When Na2SnGeCl6 (R3, No. 146) is calculated with r²SCAN50 (remark: doubtful: it includes the strain energy of another functional's geometry), the formation energy referenced to the R3c phases of NaGeCl3 and NaSnCl3 is 1.493 meV atom⁻¹.